DFT results

| formula | symmetry | system | functional | remark | result |
|---|---|---|---|---|---|
| CaZn<sub>2</sub> intermetallic | Imma, No. 74 | r2SCAN structure, axes a < b < c | HSE06 + Boltzmann transport with a constant mean free path | not checked against measurements | transverse orbital magnetoresistance Δρ/ρ (averaged over three axes, with field times mean free path at 100 T nm) 3.0 %; transverse orbital magnetoresistance Δρ/ρ (averaged over three axes, with field times mean free path at 1000 T nm) 57 %; longitudinal orbital magnetoresistance Δρ/ρ (averaged over three axes, with field times mean free path at 100 T nm) 2.0 %; longitudinal orbital magnetoresistance Δρ/ρ (averaged over three axes, with field times mean free path at 1000 T nm) 27 % |
| O vacancy near the amorphous HfO<sub>2</sub>/amorphous In<sub>3</sub>GaZn<sub>2</sub>O<sub>8</sub> interface | - | 0.5 Å into the amorphous In3GaZn2O8 from interface 2, total charge +1, reaction: H in the O vacancy → the vacancy + H on a nearby anion | DFT (r2SCAN) | one path at one site in one model; may include a change elsewhere in the stack; not checked against measurements | forward barrier 1.39 eV |